{"compound": "HfTi3O8", "space_group": "P2", "system": "-2% uniaxial strain along [001]", "method": "GFN1-xTB (tight binding)", "elastic strain energy [meV/atom]": 2.348, "uniaxial tensile stress (negative in compression) [GPa]": -3.937}
{"compound": "SiO₂", "space_group": "C2/c", "system": "uniaxial ε_[010] = -4.5%, ε_⊥ = 0", "method": "non-SCC DFTB (tight binding)", "elastic strain energy [meV/atom]": 6.782, "uniaxial tensile stress (negative in compression) [GPa]": -3.411}
{"compound": "Ag2BiPO6", "space_group": "R3", "system": "-1.2% uniaxial strain along [0001]", "method": "SevenNet-l3i5 (machine-learned potential)", "elastic strain energy [meV/atom]": 0.279, "uniaxial tensile stress (negative in compression) [GPa]": -0.541}
{"compound": "GeSc₂SeTe₃", "space_group": "Imm2", "system": "uniaxial [001] strain of -1.5%", "method": "PET-OMAD-S (machine-learned potential)", "elastic strain energy [meV/atom]": 2.311, "uniaxial tensile stress (negative in compression) [GPa]": -1.914}